DFT results

crystal, symmetry, functional, average electron effective mass [m_0]
orthorhombic K₂P₂S₆, Immm, r2SCAN+rVV10, 0.76
trigonal Cs₂AgNdI₆, P-3m1, r2SCAN+rVV10, 0.82
La3NiInS7, P63, r²SCAN, 8.10
orthorhombic CsP₅, Pmc2₁, r2SCAN+rVV10, 1.10
tetragonal Tl₃Re₂OCl₁₀, I4/mmm, r2SCAN+rVV10, 5.90
orthorhombic C₁₂H₁₂ErNaO₁₂, C222₁, r2SCAN+rVV10, 3.50
PNH2F2, P21/c, r2SCAN+rVV10, 1.50
luzonite-type Ga₀.₇₅Al₀.₂₅As, -, r²SCAN, 0.09
monoclinic Cu₅SbCl₁₂, C2/m, r2SCAN+rVV10, 25.00
monoclinic SrZn₂F₆, C2/m, r²SCAN, 0.56
RbCu2Br3, Cmcm, r2SCAN+rVV10, 0.33
triclinic C₂₀H₁₇NO₈S₂, P1, r2SCAN+rVV10, 27.00
rhombohedral K₃ReTeO₈, R3m, r²SCAN, 26.00
CsFeGaF6, C2, r2SCAN+U, 0.57
monoclinic Sn₄SiTe₆, Cc, r2SCAN+rVV10, 1.00
orthorhombic CaGaO(BO₃), Ccc2, r²SCAN, 0.52
orthorhombic BaMnO₂, Pnma, r2SCAN+U, 0.75
monoclinic LiTlIn₂I₄, P2/m, r2SCAN+rVV10, 0.39
monoclinic NiAu₂(NH₃)₂(CN)₄, C2/c, r2SCAN+rVV10, 0.49
SrGeAs2, C2/c, r2SCAN+rVV10, 0.41
trigonal RbKPtC₂, P3m1, r²SCAN, 0.31
triclinic BaPtS₆, P-1, r2SCAN+rVV10, 0.99
monoclinic Na₂CdPuS₄, P2/m, r²SCAN, 9.40
NiTaO(PO4)2, Pnma, r2SCAN+U, 19.00